According to r2SCAN+U, Ni2MnSnO6 (space group R3) has an effective mass of electrons in the (001) plane of 2.7 m_e and an electron effective mass along the c axis of 1.4 m_e.